In on Zn's site in MgZn7Se8 (F-43m) (an ordered alloy, on the 4b site with 4 Se neighbours at a mean 2.47 Å) was studied in r²SCAN (remark: this charge state isn't settled), where its In–Se nearest-neighbour bond length for charge 0 equals 2.73 angstrom and its displacement of In from the lattice site in charge state 0 equals 0.07 angstrom.
Within HSE, In_Mg in MgZn3Se4 (#215) (chemically ordered alloy) is found to have an In–Se nearest-neighbour bond length for charge +1 of 2.56 angstrom and a displacement of In from the lattice site in charge state +1 of 0.00 angstrom.